LaGeS3 (P21/c) by r2SCAN shifted to the HSE06 gap -> static index of refraction (electronic only) 2.49, high-frequency relative permittivity 6.21, refractive index n (λ = 589 nm) 2.64, double refraction at long wavelengths 0.011, birefringence at a wavelength of 589 nm 0.027, Vd 13
BiB2O4(OH) (P31) by r2SCAN shifted to the HSE06 gap + SOC -> static index of refraction (electronic only) 1.99, high-frequency relative permittivity 3.94, refractive index n (λ = 589 nm) 2.04, double refraction at long wavelengths 0.007, birefringence at a wavelength of 589 nm 0.008, Vd 27